First-principles data

Q: What does RPBE//r²SCAN+rVV10 give for the reaction O-H* + Ti(NMe2)4 → O-Ti(NMe2)3* + HNMe2 (first ligand exchange) on 4H-SiC(0001) terminated by OH at full coverage, one per top Si atom (A = 0.98 nm² per surface cell) (remark: not checked against measurements; includes a rearrangement after desorption; on the hexagonally stacked one of this polytype's two terraces)?
A: The E<sub>des</sub> (product) is -1.39 eV.

Q: What does r²SCAN give for Sc diffusion by exchange with a vacancy in RhAl [Pm-3m, no. 221] (substitutional on the Rh site, paired with V_Rh) (remark: not checked against measurements; an upper bound; activation energies built on it missed their lab check)?
A: The barrier to long-range 3D migration is 3.84 eV and the energy of the highest solute–vacancy exchange transition state above the lowest-energy solute–vacancy pair is 1.85 eV.

Task: estimate the RPBE//r²SCAN+rVV10 result for the reaction P(SiH3)3(g) + Cl* → P(SiH3)2* + SiH3Cl(g) (exchange with a surface group; the two bonds swap partners) at a surface Sn atom next to Ge on Cl-covered Ge(001)-2×1 (2.56 nm² cell) (remark: not checked against measurements).
Answer: ΔE‡ (from the adsorbed state) 0.82 eV, transition-state energy relative to the separated reactants 1.92 eV, E<sub>b</sub>,rev referenced to the adsorbed products 0.55 eV and max(E<sub>j</sub> − E<sub>i</sub>) over all states i and later states j of the reaction path, including the desorbed state 1.92 eV

Task: estimate the ωB97X-V result for the transition state for conversion of W(NH<sub>2</sub>)<sub>3</sub>Cl<sub>3</sub> and NH<sub>3</sub> into W(NH<sub>2</sub>)<sub>4</sub>Cl<sub>2</sub> and HCl by homogeneous vapor-phase protonolysis (step 1 of the 2-step singlet mechanism).
Answer: imag. freq. (abs. value) 142 1/cm and Hirshfeld partial charge summed over the first reactant's atoms -0.22 e

Q: What does r²SCAN+rVV10 give for Nb_3 on bare Ge(100)-p(2×2) with tilted (buckled) dimers (lowest-energy geometry found, no chemical reaction with the support) (remark: this method missed its lab check; may include a change of the surface itself; an atom lies within the surface; the flat form isn't level)?
A: The average adatom–adatom binding energy per atom of the cluster, isolated-adatom reference (positive = attractive) is 0.01 eV, the E/atom above the bulk metal is 1.04 eV and the cohesive energy per atom of the adsorbed cluster, including its bonding to the surface, vs. free atoms (positive = bound) is 5.72 eV.

Q: What does r²SCAN on r²SCAN+rVV10 geometries give for 2H-MoSe<sub>2</sub> (space group P63/mmc) with F replacing 2.08% of the Se atoms (6.7×10²⁰ cm⁻³) (no SOC, bulk layered, periodic neutral dopants at the undoped r2SCAN+rVV10 lattice constants, m site) (remark: not checked against measurements; another form is close in energy, and other methods may prefer it)?
A: The magnetic moment per dopant atom is 1 Bohr magnetons, the μ(F) is 0.04 Bohr magnetons and the magnetic moment on the nearest neighbors of F is 0.92 Bohr magnetons.

Task: estimate the HSE06 on r²SCAN geometries result for an O atom (bonded to 3 Ga and 1 Zn; to 2 Ga and 1 Zn without the defect; 3.73 Å from the defect) at interstitial H (charge -1; as a hydroxyl; nearest metals Ga at 2.4 Å, Zn at 2.5 Å, Zn at 2.6 Å, Zn at 2.6 Å and Ga at 2.7 Å) in amorphous Ga-Zn oxide (Ga:Zn = 2:1) (remark: such values missed their lab check; a learned potential made the glass; metals trap two of the electrons; includes a lasting rearrangement of the glass).
Answer: ¹⁷O quadrupolar coupling constant C_Q 3.39 MHz

Task: estimate the DD-PBE0 on HSE06 geometries result for C on B's site next to Si on B's site in BN [F-43m] (charge +1, spin 1/2, about Cs symmetry, nucleus: Si with 4 N at 1.63 to 1.69 Å, part of the defect, 2.84 Å from the atom with the most spin) (remark: this charge is never the stable one).
Answer: Voronoi atomic spin population ρ 0.005 electrons

Q: What does r²SCAN+rVV10 give for one Ar atom in amorphous-phase Zr<sub>2</sub>Al<sub>2</sub>O<sub>7</sub> (at one cell's bottleneck, in a ring of 1 Al, 4 Zr and 5 O atoms, centred 1.73 Å from the nearest atom of the undisturbed glass, closest contact Ar to O 2.38 Å) (remark: a learned potential made the glass; bonds of the glass change; a lower path may be missing)?
A: The jump length across the barrier is 3.3 Å, the maximum net displacement of a glass atom in the jump over the barrier is 1.2 Å, the ΔE‡ for that one hop from the shallower to the deeper site (coarser settings) is 0.11 eV and the activation energy for that single hop out of the deeper well (coarser computational settings) is 3.74 eV.

Task: estimate the harmonic transition-state theory on r²SCAN+rVV10//rev-vdW-DF2 result for the reaction CH3OH* → CH2OH* + H* on Rh(111) precovered with 2.5 Me-amd per nm² (1.57 nm² cell, Me-amd: N,N'-dimethylacetamidinate) (remark: the same calculation in rev-vdW-DF2 missed its lab check on clean surfaces' barriers; the slab's lower magnetic state isn't used).
Answer: log10(k<sub>1</sub>/s⁻¹), forward step, T = 200 °C 5.2, log10(k<sub>1</sub>/s⁻¹), forward step, T = 300 °C 6.3, log10(k<sub>1</sub>/s⁻¹), forward step, T = 400 °C 7.1 and base-10 logarithm of the per-site reverse rate constant in s⁻¹ at 300 °C and unit coverages 5.4

Task: estimate the r²SCAN result for the V<sub>Ge</sub>-P<sub>Ge</sub> associate in alpha-quartz GeO<sub>2</sub> [P3<sub>1</sub>21, no. 152] (charge state -1) (remark: such values missed their lab check).
Answer: initial-state chemical shift of the oxygen 1s binding energy for one atom 5.0 Å from the centre of the defect, referenced to the perfect lattice -0.80 eV, initial-state chemical shift of the oxygen 1s binding energy for one atom 5.2 Å from the centre of the defect, referenced to the perfect lattice -0.81 eV and initial-state chemical shift of the oxygen 1s binding energy for one atom 5.7 Å from the centre of the defect, referenced to the perfect lattice -1.46 eV

Task: estimate the PBEsol result for a random distribution of Ti on the Mo sublattice of Mo [Im-3m, no. 229] (12.0 defects per 100 lattice sites).
Answer: mass density 9.85 g/cm3 and volumetric strain with respect to the ideal crystal with an equal number of sites (error bar of at least 0.5 percentage points) -0.1 %